Computed values

Crystal & Space group & Case & expt. & Method & Remark & Result \\
\hline
HfIrSn & F-43m & - & - & LAK & doubtful: it includes the strain energy of another functional's geometry & ΔE relative to P-62m -61.68 meV per atom \\
Ge2Sb2Se5 & Cm & under uniaxial strain of +1.5% in the [100] direction & - & LDA & doubtful: the gap is so narrow that the bands may be crossed or inverted & computed direct gap Eg,dir 0.092 eV \\
WIrNi2Ge2 & P4mm & - & - & PBEsol+DMFT & - & maximum dynamically screened moment of a d shell in the paramagnetic state 0.073 μ_B; highest instantaneous on-site magnetic moment of the d electrons 0.989 μ_B; quasiparticle mass enhancement 1/Z 1.153 \\
Cd5Zn2Se7 & R3m & - & - & HSE06 & doubtful: it includes the strain energy of another functional's geometry & heat of formation -0.77 eV/atom \\
D022 vanadium trialuminide & - & (110) biaxial strain, ε = -1% & - & r²SCAN & - & lattice strain perpendicular to the (110) planes 0.250 % \\
HfPt2P2 & P-3m1 & - & - & rMS-RPBEl & - & average volume per atom 16.7 Å³/atom \\
Y3GaSe2 & Immm & at 6 GPa & - & vdW-DF-C09 & - & density of electronic states g(E) within roughly 0.2 eV on either side of the Fermi level 0.222 states/eV per atom \\
In7PAs4Sb2 & R3m & (10-10) biaxial strain, ε = +3% & - & r²SCAN & - & unit-cell edge length a 4.353 angstrom; unit-cell parameter c 77.66 angstrom; density ρ 5.255 g/cm³; average distance from each atom to its closest neighbor 2.690 angstrom; d_min(In–first shell) 2.612 angstrom; maximum first-shell bond length around indium 2.905 angstrom \\
TiTaCo2Al4 & Pmm2 & (010) biaxial strain, ε = +1.5% & - & vdW-DF3-opt2 & - & density of electronic states g(E) within roughly 0.2 eV on either side of the Fermi level 0.468 states/eV per atom \\
ordered Ta0.75Nb0.25Ru & I4/mmm & under uniaxial strain of -0.8% in the [110] direction & - & GGA-PBEsol & - & density of electronic states g(E) within roughly 0.2 eV on either side of the Fermi level 0.798 states/eV per atom; elastic strain energy 1.025 meV per atom; uniaxial tensile stress (negative in compression) -2.671 GPa \\
MnAu3Ga & P21/m & spins ferromagnetic & - & TASK & - & density of electronic states g(E) within roughly 0.2 eV on either side of the Fermi level 0.258 states/eV per atom; spin polarization near EF -8.72 %; highest spin magnetic moment among all atomic sites 4.324 μ_B \\
elpasolite Cs2NaBiBr6 & - & - & - & BEEF-vdW & - & computed direct gap Eg,dir 3.279 eV \\
NaLaPb2O6 & P4/mmm & - & - & GGA-PBEsol & - & average volume per atom 14.9 Å³/atom \\
ZrGe5P8 & I-4 & - & - & PET-MAD-S 1.6 (machine-learned potential) & - & average volume per atom 19.8 Å³/atom \\
Co3Ge2Se2 & R-3m & keeping the Co3Ge2S2 lattice & - & GGA-PBEsol & - & density of electronic states g(E) within roughly 0.2 eV on either side of the Fermi level 0.642 states/eV per atom \\
corundum-type vanadium trioxide & - & (11-20) biaxial strain, ε = +1% & unstrained V2O3 (R-3c): density 4.87 g/cm³ (293 K); unstrained V2O3 (corundum, R-3c): a = 4.952, c = 14.005 Å (298 K) & r²SCAN & - & unit-cell edge length a 5.001 angstrom; unit-cell parameter c 14.18 angstrom; density ρ 4.923 g/cm³; average distance from each atom to its closest neighbor 1.964 angstrom; d_min(V–first shell) 1.962 angstrom; maximum first-shell bond length around vanadium 2.080 angstrom \\
In4P2BiSb & Pmm2 & - & - & r²SCAN & - & density ρ 5.721 g/cm³; average distance from each atom to its closest neighbor 2.670 angstrom; unit-cell edge length a 4.423 angstrom; unit-cell parameter b 8.867 angstrom; unit-cell parameter c 6.305 angstrom; mean distance between the bismuth site and the 4 closest atoms 2.856 angstrom \\
CrPt2Cu & P4/mmm & - & - & SevenNet-l3i5 (machine-learned potential) & - & isotropic shear modulus μ (Hill approximation) 69.64 GPa; aggregate Young's modulus Y (VRH) 185.0 GPa; Γ-point frequency of the computational cell's topmost phonon branch 283.5 1/cm; VRH Poisson's ratio 0.329; longitudinal sound velocity vl (polycrystalline) 4.210 km s⁻¹; polycrystalline transverse sound velocity 2.127 km s⁻¹ \\
CaIr2In2 & I4/mmm & starting from orthorhombic Fmmm & - & MACE-MPA-0 (machine-learned potential) & - & lowest optical-branch frequency at the BZ center (negative for an imaginary mode) 66.45 1/cm \\
MgCoSn2 & Cmcm & - & - & GGA-PBEsol & - & average volume per atom 18.8 Å³/atom \\
NiP (nickel monophosphide) & Cmcm & - & - & SevenNet-0 (machine-learned potential) & - & heat of formation -0.41 eV/atom \\
2H-tungsten telluride & P6_3/mmc & under uniaxial strain of +1.5% in the [11-20] direction & WTe2 (1T'): band gap 0.06 eV (monolayer, film, epitaxial, approximate, spin-orbit gap, STS and ARPES) & HSE06 & - & computed electronic band gap 1.23 eV \\
VMo2NbSe8 & P2/m & - & - & r²SCAN & - & heat of formation -0.56 eV/atom \\
Mg2CuAlSe4 & I-4 & under 6 GPa & - & PBE0 & - & computed electronic band gap 3.79 eV \\
Zr2Ta5 & I4/mmm & - & - & MACE-MPA-0 (machine-learned potential) & - & average volume per atom 19.6 Å³/atom \\
K2MgC2O6 & R-3m & - & - & rSCAN & - & heat of formation -2.10 eV/atom \\
Ca2LaIn9 & I4/mmm & I4/mmm configuration, 56% heteroatomic pairs & - & mTASK & - & density of electronic states g(E) within roughly 0.4 eV on either side of the Fermi level 0.430 states/eV per atom \\
Cu2MnSiSSe3 & Cm & on the lattice of Cu2CdSiSSe3 & - & TASK & - & highest spin magnetic moment among all atomic sites 4.530 μ_B \\
IrPb & P6_3/mmc & - & - & PET-MAD-S 1.6 (machine-learned potential) & - & heat of formation 0.20 eV/atom \\
YCrFeCoC & Pmmm & (001) biaxial strain, ε = -1.5% & - & LDA & - & total magnetic moment per atom 0.26 μB/atom \\
Y5NbZn6 & Immm & - & - & GGA-PBEsol & - & heat of formation -0.24 eV/atom \\
Ti4AuC2As & P-6m2 & +1.5% uniaxial strain along [11-20] & - & GGA-PBEsol & - & average volume per atom 13.3 Å³/atom \\